Simulation summary

r2SCAN gives TlPd2 in Pnma, orthorhombic a ρ_calc of 13.27 g/cm^3, a ΔE vs. competing phases of 19 meV/atom and a DOS(E_F) of 0.42 per eV per atom.
r2SCAN predicts that Nb2TiMgPb4O12 in Pmm2, orthorhombic has a ρ_calc of 8.03 g/cm^3, a ΔE vs. competing phases of 19 meV/atom and a cohesive energy of 5.59 eV per atom.
r2SCAN gives CdCoLa4 in F-43m, cubic a ρ_calc of 6.94 g/cm^3, a ΔE vs. competing phases of 0 meV/atom, a cohesive energy of 3.74 eV per atom and a DOS(E_F) of 0.79 per eV per atom.
r2SCAN gives PdSr6Ba3 in P-1, triclinic a ρ_calc of 3.18 g/cm^3, a cohesive energy of 2.26 eV per atom and a DOS(E_F) of 0.65 per eV per atom.
r2SCAN+rVV10 gives Rb2OHBr in P2_1/m, monoclinic a ρ_calc of 3.49 g/cm^3, a ΔE vs. competing phases of 9 meV/atom and a cohesive energy of 3.32 eV per atom.
PBE gives OsTa6C3 in P6_3/mmc, hexagonal a ρ_calc of 15.59 g/cm^3, a ΔE vs. competing phases of 33 meV/atom, a cohesive energy of 8.60 eV per atom and a DOS(E_F) of 0.39 per eV per atom.
PBE gives Bi5TiLa3 in P6_3/mcm, hexagonal a ρ_calc of 9.21 g/cm^3, a ΔE vs. competing phases of -35 meV/atom, a cohesive energy of 4.20 eV per atom and a DOS(E_F) of 0.34 per eV per atom.
r2SCAN+U gives Cr2Fe4O9 in Cc, monoclinic a ρ_calc of 5.22 g/cm^3 and a ΔE vs. competing phases of 7 meV/atom.
r2SCAN gives BiPdCs2P in Ama2, orthorhombic a ρ_calc of 5.45 g/cm^3, a ΔE vs. competing phases of 36 meV/atom and a cohesive energy of 2.77 eV per atom.
Experiment gives GeSe (Pnma) a cohesive energy of 642 kJ/mol, or 3.33 eV per atom (heats of formation). Experiment gives GeSe (orthorhombic, Pnma) a density of 5.6 g/cm³ (298 K). r2SCAN+rVV10 predicts that γ-GeSe in P63mc has a ρ_calc of 5.31 g/cm^3, a ΔE vs. competing phases of -17 meV/atom and a cohesive energy of 3.62 eV per atom.
r2SCAN+rVV10 predicts that Sn3Na2Br8 in P-4m2, tetragonal has a ρ_calc of 4.14 g/cm^3, a ΔE vs. competing phases of 60 meV/atom and a cohesive energy of 2.96 eV per atom.
Experiment gives PbCsF3 (Pm-3m) a density of 6 g/cm³. r2SCAN+rVV10 gives cubic PbCsF3 a ρ_calc of 5.96 g/cm^3, a ΔE vs. competing phases of 22 meV/atom and a cohesive energy of 4.03 eV per atom.
r2SCAN gives V2NaF6 in Pmn2_1, orthorhombic a ρ_calc of 3.49 g/cm^3, a ΔE vs. competing phases of 14 meV/atom, a cohesive energy of 4.92 eV per atom and a DOS(E_F) of 0.39 per eV per atom.
r2SCAN predicts that NiPS in P4_12_12, tetragonal has a ρ_calc of 4.21 g/cm^3, a ΔE vs. competing phases of 46 meV/atom and a cohesive energy of 4.07 eV per atom.
PBE gives AuVNb2 in Ama2, orthorhombic a ρ_calc of 10.65 g/cm^3, a ΔE vs. competing phases of 57 meV/atom, a cohesive energy of 5.67 eV per atom and a DOS(E_F) of 1.09 per eV per atom.
r2SCAN gives Cs2SbBr6 in Fm-3m, cubic a ρ_calc of 4.35 g/cm^3, a ΔE vs. competing phases of -21 meV/atom, a cohesive energy of 2.64 eV per atom and a DOS(E_F) of 0.45 per eV per atom.
r2SCAN gives TlBH4 in F-43m a ρ_calc of 4.66 g/cm^3, a ΔE vs. competing phases of 8 meV/atom and a cohesive energy of 3.01 eV per atom.
rev-vdW-DF2 gives CsSnF3 in Cmcm a ρ_calc of 4.31 g/cm^3 and a ΔE vs. competing phases of 16 meV/atom.
PBE gives Ba2OTe in P4/nmm, tetragonal a ρ_calc of 5.31 g/cm^3, a ΔE vs. competing phases of -41 meV/atom and a cohesive energy of 4.54 eV per atom.
r2SCAN gives SrMoN2 in P4/nmm a ρ_calc of 5.82 g/cm^3, a cohesive energy of 4.96 eV per atom and a DOS(E_F) of 0.39 per eV per atom.
r2SCAN+rVV10 predicts that CoRuP in P-62m has a ρ_calc of 9.16 g/cm^3, a ΔE vs. competing phases of 38 meV/atom, a cohesive energy of 5.55 eV per atom and a DOS(E_F) of 0.59 per eV per atom.
r2SCAN+rVV10 gives Na2KBN2 in I4/mmm, tetragonal a ρ_calc of 2.30 g/cm^3, a ΔE vs. competing phases of -37 meV/atom and a cohesive energy of 3.86 eV per atom.
r2SCAN gives Au7Na6 in R-3m, rhombohedral a ρ_calc of 9.27 g/cm^3, a ΔE vs. competing phases of 19 meV/atom, a cohesive energy of 2.68 eV per atom and a DOS(E_F) of 0.24 per eV per atom.
In the lab, Cs2O (R-3m) shows a density of 4.65 g/cm³. In the lab, Cs2O (hexagonal, R-3m) shows a cohesive energy of 2.4995 eV per atom (0 K). PBE gives Cs2O in P4/nmm a ρ_calc of 4.76 g/cm^3, a ΔE vs. competing phases of 108 meV/atom and a cohesive energy of 2.39 eV per atom.
Experiment gives BeSiN2 (Pna21) a density of 3.24 g/cm³ (298 K, X-ray). r2SCAN+rVV10 predicts that wurtzite-derived BeSiN2 has a ρ_calc of 3.25 g/cm^3, a ΔE vs. competing phases of -150 meV/atom and a cohesive energy of 6.03 eV per atom.
r2SCAN+rVV10 predicts that Cs2InNbSe4 in C2 has a ρ_calc of 4.28 g/cm^3, a ΔE vs. competing phases of 141 meV/atom and a cohesive energy of 3.79 eV per atom.
r2SCAN+rVV10 predicts that NdLi7C2 in P4/mmm, tetragonal has a ρ_calc of 2.03 g/cm^3 and a DOS(E_F) of 0.407 per eV per atom.
r2SCAN gives CsSbF6 in P-31c, trigonal a ρ_calc of 3.09 g/cm^3 and a cohesive energy of 3.83 eV per atom.
In the lab, AgTlSe (Pnma) shows a density of 8.93 g/cm³ (TiNiSi type, X-ray diffraction). PBE predicts that AgTlSe in Pnma, orthorhombic has a ρ_calc of 8.53 g/cm^3, a ΔE vs. competing phases of -3 meV/atom and a cohesive energy of 2.63 eV per atom.
r2SCAN gives Ga2OsLa6 in Immm, orthorhombic a ρ_calc of 7.06 g/cm^3, a ΔE vs. competing phases of 49 meV/atom, a cohesive energy of 4.51 eV per atom and a DOS(E_F) of 0.87 per eV per atom.
PBE gives Pb2Ge3O8 in C2/m, monoclinic a ρ_calc of 6.83 g/cm^3, a ΔE vs. competing phases of 33 meV/atom and a cohesive energy of 4.71 eV per atom.
r2SCAN+U gives V2OF2 in P-3m1 a ρ_calc of 4.50 g/cm^3 and a ΔE vs. competing phases of 67 meV/atom.